First-principles data

DFT (LDA) predicts that TiMo3S2Se4Te2 (P3m1, #156) has a density of states within about 0.4 eV of the Fermi energy of 0.335 states/eV per atom and a maximum spin magnetic moment on a single atom of 0.000 Bohr magnetons.
DFT-PBEsol gives MgTaRu2 (Fm-3m) an a of 6.194 Å, a mass density of 11.39 g/cm3 and a ⟨dNN⟩ of 2.682 Å.
DFT-PBEsol gives Ti6RhCu (Cmmm, #65) a volume of 15.3 Å3/atom.
TASK predicts that BiPTe2S4 (P1, #1) (at p = 2 GPa) (remark: doubtful: the cells may differ in a second way, such as a distortion that only some of them made, so their differences needn't come from the stated change) has an electron effective mass of 0.50 m0.
DFT-HSE06 predicts that InBi (P-6m2) (remark: doubtful: it relaxed to a cell whose proportions differ from the given one's by over 8%) has a ΔHf of 0.08 eV atom⁻¹.
HISS gives Nb10Pb7 (P-31m, #162) (biaxially strained by -2.4% in the (0001) plane, cell otherwise fixed) a calculated energy gap of 0.00 eV.
PET-OMat-S (machine-learned potential) predicts that MgHf2B6 (P6/mmm, #191) has a volume of 9.9 Å3/atom.
SOGGA gives Ir2CoPdSi2 (P3m1, #156) (biaxially strained by -3% in the (0001) plane, cell otherwise fixed) a density of states within about 0.4 eV of the Fermi energy of 0.592 states/eV per atom, a spin polarization P close to the Fermi level of -21.72 %, a maximum spin magnetic moment on a single atom of 0.860 Bohr magnetons, an E_strain of 52.14 meV/atom and an average of the two in-plane principal stresses (tension taken as positive) of -23.36 GPa.
PET-OMat-S (machine-learned potential) predicts that CoNi6Sb (P4/mmm) has a ΔHf of -0.03 eV atom⁻¹.
r2SCANh predicts that Cu3AgCd2Si2Se8 (C2, #5) has a calculated energy gap of 1.36 eV.
DFT-PBEsol predicts that Cu2Sc2Se2TeS (P1, #1) (constrained to the Cu2Al2Se2TeS lattice) has a hole eff. mass (directional harmonic avg.) of 0.981 m0.
DFT-HSE06 predicts that Mn3Si (Pm-3n) (at 8 GPa) (remark: doubtful: the cell isn't fully relaxed) has a density of states within about 0.2 eV of the Fermi energy of 0.482 states/eV per atom, a spin polarization P close to the Fermi level of -20.82 % and a maximum spin magnetic moment on a single atom of 3.393 Bohr magnetons. In the lab, Mn3Si (DO3, Fm-3m) at ambient pressure shows an ordered moment of 1.7 μB (for Mn, B site, neutron diffraction).
DFT-r2SCAN predicts that Pb4SnS5 (R-3m) (+6.75% shear strain between [11-20] and [1-100]) has a ⟨dNN⟩ of 2.906 Å, a shortest bond length from Pb to its first coordination sphere of 2.924 Å and a d_max from Pb to its first coordination shell of 3.043 Å.
SOGGA predicts that C2H7N3S2 (P-1) (at 1 GPa) has a calculated energy gap of 1.42 eV.
PBE0 predicts that Na2CdSiSe4 (I-42m, #121) has a volume of 28.1 Å3/atom.
PET-OMat-S (machine-learned potential) gives LiSbSe2 (R-3m, #166) a C44 of 19.29 GPa, a Poisson's ratio (Voigt–Reuss–Hill average) of 0.261, a longitudinal sound velocity vl (polycrystalline) of 3.678 km s⁻¹, an aggregate shear-wave velocity VS of 2.093 km s⁻¹ and a ΘD (elastic) of 241.8 K.
DFT-PBEsol predicts that V2Ru (I4/mmm, #139) has a density of states within about 0.2 eV of the Fermi energy of 0.741 states/eV per atom, a Fermi velocity averaged over the Fermi surface of 4.232 10⁵ m/s, a G_VRH of 114.7 GPa, a VRH-averaged elastic modulus E of 299.5 GPa, a C11 of 436.4 GPa and a C12 of 180.8 GPa.
HSEsol predicts that IrCuAl2 (Cmme, #67) (under uniaxial strain of -0.8% in the [010] direction) has a volume of 13.0 Å3/atom.
EAM (force field) gives W3Au (Pm-3n) (-0.8% uniaxial strain along [111]) an E_strain of 0.970 meV/atom and a tension-positive uniaxial stress of -2.272 GPa.
PET-OMat-S+D3(BJ) (machine-learned potential) predicts that Hf2Sn3S4Se6 (P3m1) (-1.5% biaxial strain in the (0001) plane) has an E_strain of 5.051 meV/atom and an average of the two in-plane principal stresses (tension taken as positive) of -2.293 GPa.
MACE-MPA-0 (machine-learned potential) gives FeCo3Au3 (Cm) a ΔHf of 0.16 eV atom⁻¹.
DFT-HSE06 predicts that NaBaAgTiS4 (I-4) has a volume of 24.9 Å3/atom.
vdW-DF-cx predicts that MoO2 (R3m) has a G_VRH of 56.05 GPa, a VRH-averaged elastic modulus E of 142.1 GPa, a C11 of 495.0 GPa, a C12 of 177.2 GPa and a C13 of 11.56 GPa.
SevenNet-0 (machine-learned potential) gives VGaF3 (Pm-3m) (remark: doubtful: the cell is unstable against strain in DFT) a G_VRH of 13.28 GPa, a VRH-averaged elastic modulus E of 37.63 GPa, a Poisson's ratio (Voigt–Reuss–Hill average) of 0.416, a longitudinal sound velocity vl (polycrystalline) of 4.838 km s⁻¹, an aggregate shear-wave velocity VS of 1.833 km s⁻¹ and a ΘD (elastic) of 251.5 K.